First-principles data

Compound; Symmetry; Case; Functional; Remark; Result
Ag2In; P63/mmc; -; LAK; doubtful: it includes the strain energy of another functional's geometry; formation energy 0.05 eV per atom
WS2; -; sheet, -2% biaxial strain in its plane; Stillinger-Weber (force field); -; lowest zone-centre optic mode frequency (negative when imaginary) 278.0 cm⁻¹